Calculated properties

Crystal; Case; Theory; Remark; Result
amorphous Ga-Zn oxide (Ga:Zn = 1:2); Zn atom (bonded to 4 O at 1.87 to 2.25 Å), defect-free, quenched sample 7; r²SCAN with semicore states; "such values missed their lab check; a learned potential made the glass"; C_Q(⁶⁷Zn) 41.8 MHz
amorphous In-Zn oxide (In:Zn = 1:3); "Zn atom (bonded to 3 O and 1 H; to 5 O without the defect; 1.70 Å from the defect) at an O vacancy with one H 2.5 Å away (charge -1; as H on metal; the missing O was bonded to 1 In and 3 Zn; the metals nearest to the vacant site are Zn at 1.5 Å, Zn at 1.7 Å, In at 2.1 Å, Zn at 2.1 Å and Zn at 3.1 Å)"; LAK on r²SCAN geometries; "such values missed their lab check; a learned potential made the glass; it may ionize in a larger cell; metals trap two of the electrons, and in HSE06 such forms are almost never as stable as charge +1"; C_Q(⁶⁷Zn) -19.5 MHz
a-InGaZnO4 obtained at a quenching rate of 3 K ps⁻¹; "Zn atom (bonded to 5 O; 3.58 Å from the defect) at an O vacancy holding one H (charge -1; as H on metal; the missing O was bonded to 2 In and 2 Zn; nearest metals In at 1.7 Å, Zn at 1.9 Å, In at 2.1 Å, Zn at 2.4 Å and Ga at 3.4 Å)"; HSE06 on r²SCAN geometries; "such values missed their lab check; a learned potential made the glass; it may ionize in a larger cell; metals trap two of the electrons, and in HSE06 such forms are almost never as stable as charge +1"; C_Q(⁶⁷Zn) -16.8 MHz
amorphous In-Ga-Zn oxide (In:Ga:Zn = 2:1:3); "Zn atom (bonded to 4 O; 3.28 Å from the defect) at interstitial H (charge -1; as H on metal; nearest metals Zn at 1.6 Å, Zn at 1.7 Å, Ga at 2.5 Å, Zn at 2.5 Å and Ga at 3.0 Å)"; HSE06 on r²SCAN geometries; "such values missed their lab check; a learned potential made the glass; usually not the lowest form at this charge"; C_Q(⁶⁷Zn) 22.5 MHz
amorphous indium-zinc oxide (1:1 In:Zn); "Zn atom (bonded to 4 O; 3.66 Å from the defect) (the lower in coupling of 2 such) at an O vacancy holding one H (charge -1; as H on metal; the missing O was bonded to 1 In and 2 Zn; nearest metals Zn at 1.7 Å, Zn at 1.9 Å, In at 2.1 Å, Zn at 3.3 Å and Zn at 3.5 Å)"; HSE06 on r²SCAN geometries; "such values missed their lab check; a learned potential made the glass; it may ionize in a larger cell; metals trap two of the electrons, and in HSE06 such forms are almost never as stable as charge +1"; C_Q(⁶⁷Zn) -21.1 MHz
amorphous gallium-zinc oxide (1:5 Ga:Zn); "Zn atom (bonded to 4 O; 3.77 Å from the defect) at interstitial H (charge -1; as a hydroxyl; nearest metals Zn at 2.3 Å, Zn at 2.3 Å, Ga at 2.4 Å, Zn at 2.4 Å and Zn at 2.6 Å)"; r2SCAN; "such values missed their lab check; a learned potential made the glass; it may ionize in a larger cell; metals trap two of the electrons, and in HSE06 such forms are almost never as stable as charge +1; the sign means little, as η is near 1"; "C_Q(⁶⁷Zn) -22.0 MHz; electric field gradient asymmetry parameter 0.95"
amorphous indium gallium zinc oxide with an atomic ratio of In:Ga:Zn = 1:3:6; "Zn atom (neighbours O at 1.91, 1.99, 2.00 and 2.07 Å; nearest metal Ga at 2.96 Å; 2.43 Å from the defect) at interstitial H (charge +1; as a hydroxyl; nearest metals Zn at 2.3 Å, Zn at 2.4 Å, Zn at 2.5 Å, Zn at 2.6 Å and In at 2.8 Å)"; r2SCAN; "such values missed their lab check; a learned potential made the glass; includes a lasting rearrangement of the glass"; "C_Q(⁶⁷Zn) 15.5 MHz; electric field gradient asymmetry parameter 0.36"
amorphous In-Ga-Zn oxide (In:Ga:Zn = 3:1:1); "Zn atom (bonded to 3 O; to 4 O without the defect; 3.44 Å from the defect) at an O vacancy holding two H (charge +2; as one H on metal and a hydroxyl; the missing O was bonded to 2 In and 1 Ga; nearest metals Ga at 1.7 Å, In at 2.3 Å, In at 2.9 Å, In at 3.3 Å and Zn at 3.4 Å)"; HSE06 on r²SCAN geometries; "such values missed their lab check; a learned potential made the glass; includes a lasting rearrangement of the glass"; C_Q(⁶⁷Zn) 46.8 MHz
amorphous indium-zinc oxide (1:5 In:Zn); "Zn atom (bonded to 4 O; 3.70 Å from the defect) at interstitial H (charge -1; as a hydroxyl; nearest metals Zn at 2.5 Å, Zn at 2.5 Å, Zn at 2.6 Å, Zn at 2.7 Å and In at 2.9 Å)"; LAK on r²SCAN geometries; "such values missed their lab check; a learned potential made the glass; it may ionize in a larger cell; metals trap two of the electrons, and in HSE06 such forms are almost never as stable as charge +1; includes a lasting rearrangement of the glass"; C_Q(⁶⁷Zn) -23.5 MHz
amorphous indium-zinc oxide (1:2 In:Zn); "Zn atom (bonded to 3 O; to 4 O without the defect; 1.84 Å from the defect) at an O vacancy with one H 2.5 Å away (charge -1; as H on metal; the missing O was bonded to 1 In and 3 Zn; the metals nearest to the vacant site are In at 1.6 Å, Zn at 1.8 Å, Zn at 1.8 Å, Zn at 2.1 Å and In at 3.4 Å)"; r2SCAN; "such values missed their lab check; a learned potential made the glass; it may ionize in a larger cell; metals trap two of the electrons, and in HSE06 such forms are almost never as stable as charge +1"; "C_Q(⁶⁷Zn) -13.7 MHz; electric field gradient asymmetry parameter 0.47"
amorphous indium gallium zinc oxide with an atomic ratio of In:Ga:Zn = 1:1:4; "Zn atom (bonded to 3 O; to 4 O without the defect; 1.73 Å from the defect) at an O vacancy (charge 0; the missing O was bonded to 1 In and 2 Zn; nearest metals Zn at 1.6 Å, Zn at 1.7 Å, In at 1.8 Å, Zn at 2.8 Å and In at 3.0 Å)"; LAK on r²SCAN geometries; "such values missed their lab check; a learned potential made the glass; the sign means little, as η is near 1"; C_Q(⁶⁷Zn) 9.9 MHz
amorphous gallium-zinc oxide (1:1 Ga:Zn); "Zn atom (neighbours O at 1.94, 1.96, 1.96 and 1.96 Å; nearest metal Ga at 3.11 Å; 3.59 Å from the defect) at an O vacancy (charge +2; the missing O was bonded to 2 Ga and 1 Zn; nearest metals Ga at 2.0 Å, Ga at 2.1 Å, Zn at 2.1 Å, Ga at 2.2 Å and Ga at 3.2 Å)"; HSE06 on r²SCAN geometries; "such values missed their lab check; a learned potential made the glass; includes a lasting rearrangement of the glass"; "C_Q(⁶⁷Zn) -9.7 MHz; electric field gradient asymmetry parameter 0.50"
amorphous In-Ga-Zn oxide (In:Ga:Zn = 5:1:6); "Zn atom (bonded to 4 O; 2.41 Å from the defect) at interstitial H (charge -1; as a hydroxyl; nearest metals Zn at 2.4 Å, Zn at 2.4 Å, Zn at 2.4 Å, Ga at 2.6 Å and In at 2.7 Å)"; HSE06 on r²SCAN geometries; "such values missed their lab check; a learned potential made the glass; it may ionize in a larger cell; metals trap two of the electrons, and in HSE06 such forms are almost never as stable as charge +1; includes a lasting rearrangement of the glass"; C_Q(⁶⁷Zn) -17.6 MHz
amorphous gallium-zinc oxide (2:1 Ga:Zn); "Zn atom (bonded to 4 O; 2.88 Å from the defect) at interstitial H (charge -1; as a hydroxyl; nearest metals Zn at 2.3 Å, Ga at 2.4 Å, Zn at 2.9 Å, Ga at 2.9 Å and Ga at 3.1 Å)"; r2SCAN; "such values missed their lab check; a learned potential made the glass; metals trap two of the electrons; includes a lasting rearrangement of the glass"; "C_Q(⁶⁷Zn) -25.9 MHz; electric field gradient asymmetry parameter 0.62"
amorphous gallium-zinc oxide (5:1 Ga:Zn); "Zn atom (bonded to 4 O; 2.78 Å from the defect) at interstitial H (charge -1; as a hydroxyl; nearest metals Ga at 2.5 Å, Zn at 2.6 Å, Ga at 2.7 Å, Zn at 2.8 Å and Ga at 3.0 Å)"; LAK on r²SCAN geometries; "such values missed their lab check; a learned potential made the glass; metals trap two of the electrons"; C_Q(⁶⁷Zn) 45.7 MHz
amorphous indium gallium zinc oxide with an atomic ratio of In:Ga:Zn = 1:3:2; "Zn atom (bonded to 4 O; 2.57 Å from the defect) at interstitial H (charge +1; as a hydroxyl; nearest metals Ga at 2.4 Å, Zn at 2.6 Å, Ga at 2.7 Å, Ga at 2.9 Å and Zn at 3.0 Å)"; HSE06 on r²SCAN geometries; "such values missed their lab check; a learned potential made the glass"; C_Q(⁶⁷Zn) 17.0 MHz
amorphous indium gallium zinc oxide with an atomic ratio of In:Ga:Zn = 2:1:2; "Zn atom (bonded to 4 O; 3.90 Å from the defect) at an O vacancy (charge 0; the missing O was bonded to 2 In and 1 Zn; nearest metals In at 1.9 Å, Zn at 2.3 Å, Zn at 2.6 Å, In at 2.7 Å and Zn at 3.2 Å)"; LAK on r²SCAN geometries; "such values missed their lab check; a learned potential made the glass; it may ionize in a larger cell"; C_Q(⁶⁷Zn) 27.8 MHz